formula & symmetry & observed & method & result \\
\hline
Cd2Hg2Se3Te & P3m1 & - & r2SCAN+D3(BJ)-ATM & theoretical gap between filled and empty levels 0.000 eV \\
monoclinic Ag2CO3 & - & band gap = 2.5 eV (monoclinic) & HSE06 & theoretical widest gap near the Fermi level 1.878 eV; theoretical gap between filled and empty levels 1.878 eV \\